Calculated properties

Within LAK, hexagonal TaRuN2 (space group P-6, hexagonal) is found to have a density of states within about 0.4 eV of the Fermi energy of 0.555 states/eV per atom.
Within DFT-PBEsol, ScIr6AsP3 (space group P-6) is found to have a density of states within about 0.4 eV of the Fermi energy of 0.429 states/eV per atom.
hexagonal Ti2MoAlC2 (space group P6_3mc, hexagonal) (pressure: 7.5 GPa) was studied in DFT-r2SCAN, where its density of states within about 0.4 eV of the Fermi energy equals 0.325 states/eV per atom.
orthorhombic ordered Sn0.5Ge0.5Te2 (space group Cmc2_1, orthorhombic) was studied in DFT-r2SCAN, where its density of states within about 0.4 eV of the Fermi energy equals 0.317 states/eV per atom.
Within DFT-PBEsol, covellite cupric sulfide is found to have a density of states within about 0.4 eV of the Fermi energy of 0.297 states/eV per atom.
Within optB88-vdW, orthorhombic ordered Hf0.5Ti0.5NbO4 (space group Pmm2, orthorhombic) (remark: doubtful) is found to have a density of states within about 0.4 eV of the Fermi energy of 0.559 states/eV per atom and a spin polarization near EF of 20.91 %.
Within GFN1-xTB (tight binding), orthorhombic Mo3VS8 (space group Imm2, orthorhombic) (uniaxially strained by +1% along [001]) (remark: doubtful: it relaxed to a cell whose proportions differ from the given one's by over 8%) is found to have a density of states within about 0.4 eV of the Fermi energy of 0.466 states/eV per atom, an E_strain of 0.651 meV atom⁻¹ and a σ_uniaxial (tensile > 0) of 1.156 GPa.
trigonal TiNbS3Se (space group P3m1, trigonal) was studied in DFT (LDA), where its density of states within about 0.4 eV of the Fermi energy equals 0.589 states/eV per atom.